DFT results

compound  space group  functional  remark  enthalpy of formation [eV per atom]
BiAlO₃  Pcca, No. 54  PBEsol  -  -2.18
KInCl₃  R3, No. 146  PBEsol+D3  doubtful: it includes the strain energy of another functional's geometry  -1.53
CdPbO₃  R-3, No. 148  LDA  doubtful: it includes the strain energy of another functional's geometry  -1.23
NiCu₃  Pmmn, No. 59  r2SCAN+rVV10  -  0.04